Within ωB97M-V//r2SCAN+rVV10, BuSH adsorbed on amorphous SiO2 with 4.1 Si-CH3 per nm² (molecular adsorbate, areal density 0.69 nm⁻²) (remark: not checked against measurements; one small patch, and a learned potential made the glass) is found to have an E_ads (negative for stable adsorption) of -0.66 eV.